DFT-LDA predicts that an ultrathin sheet of PbSe (Cmcm) (2 layers) has an electron affinity (EA) of 3.76 eV. In experiments on PbSe (Fm-3m), the electron affinity is 4.2 eV. WC gives the (100) GeAs surface (I4mm) (5.6 Å film) (remark: doubtful: it includes the strain energy of another functional's geometry) a γ_surf of 0.74 J/m². MACE-MPA-0+D3(BJ) (machine-learned potential) gives a neutral Hf-on-Zr antisite in HfZrO4 (Pc) (24-atom cell, from the pure elements) an E_form of -0.63 eV. RPBE gives the (110) surface of Mg2Si (Fm-3m) (4.5 Å film) an electron affinity (EA) of 3.07 eV. rev-vdW-DF2 gives an ultrathin sheet of Hf₃SSe₃Te₂ (Cm) (1 layer) a DOS within ~0.2 eV of E_F of 0.186 states/eV per atom. MACE-MPA-0 (machine-learned potential) gives a silver dopant on a magnesium site (Ag_Mg) in Y₂MgC₂ (P6̄m2) (1 in 7) an energy of substitution of 0.51 eV. PET-OMat-S (machine-learned potential) gives a palladium dopant on a cobalt site (Pd_Co) in Co₂YGe₂ (I4/mmm) (1 in 10) an energy of substitution of -0.21 eV. DFT (r2SCAN) gives an ultrathin sheet of Ti₂Zr₂Te₃Se₅ an electron work function of 5.14 eV.